Calculated properties

With DFT (r2SCAN), we obtain for ZrMnNiSi2 (I-4m2) a Fermi-level DOS projected onto Zr 4d orbitals (per eV per Zr atom) of 0.80, a Fermi-level DOS projected onto Mn 3d orbitals (per eV per Mn atom) of 0.88, a Fermi-level DOS projected onto Ni 3d orbitals (per eV per Ni atom) of 0.60 and a Fermi-level DOS projected onto Si 3p orbitals (per eV per Si atom) of 0.15.
Calculations on CaAgGa (Imm2) with DFT (r2SCAN) yield a Fermi-level DOS projected onto Ca 3d orbitals (per eV per Ca atom) of 0.34, a Fermi-level DOS projected onto Ag 4d orbitals (per eV per Ag atom) of 0.051, a Fermi-level DOS projected onto Ga 4s orbitals (per eV per Ga atom) of 0.040 and a Fermi-level DOS projected onto Ga 4p orbitals (per eV per Ga atom) of 0.66.
Calculations on Ti3B4 (Immm) with DFT (r2SCAN) yield a Fermi-level DOS projected onto Ti 3d orbitals (per eV per Ti atom) of 0.59 and a Fermi-level DOS projected onto B 2p orbitals (per eV per B atom) of 0.061.
With DFT (r2SCAN), we obtain for CaIr2B2 (Fddd) a Fermi-level DOS projected onto Ca 3d orbitals (per eV per Ca atom) of 0.11, a Fermi-level DOS projected onto Ir 5d orbitals (per eV per Ir atom) of 0.15 and a Fermi-level DOS projected onto B 2p orbitals (per eV per B atom) of 0.11.
Calculations on Ti6MnAl2 (P-62m) with DFT (r2SCAN) yield a Fermi-level DOS projected onto Ti 3d orbitals (per eV per Ti atom) of 0.94, a Fermi-level DOS projected onto Mn 3d orbitals (per eV per Mn atom) of 0.44 and a Fermi-level DOS projected onto Al 3p orbitals (per eV per Al atom) of 0.25.
With DFT (r2SCAN), we obtain for Y4Co4Al (C2/m) a Fermi-level DOS projected onto Y 4d orbitals (per eV per Y atom) of 0.62, a Fermi-level DOS projected onto Co 3d orbitals (per eV per Co atom) of 0.59 and a Fermi-level DOS projected onto Al 3p orbitals (per eV per Al atom) of 0.51.
With DFT (r2SCAN), we obtain for LaYB12 (Fm-3m) a Fermi-level DOS projected onto La 5d orbitals (per eV per La atom) of 0.29, a Fermi-level DOS projected onto La 4f orbitals (per eV per La atom) of 0.17, a Fermi-level DOS projected onto Y 4d orbitals (per eV per Y atom) of 0.39 and a Fermi-level DOS projected onto B 2p orbitals (per eV per B atom) of 0.064.
Calculations on Mg2Ag5In5 (Pmmm) with DFT (r2SCAN) yield a Fermi-level DOS projected onto Ag 4d orbitals (per eV per Ag atom) of 0.048, a Fermi-level DOS projected onto In 5s orbitals (per eV per In atom) of 0.11 and a Fermi-level DOS projected onto In 5p orbitals (per eV per In atom) of 0.39.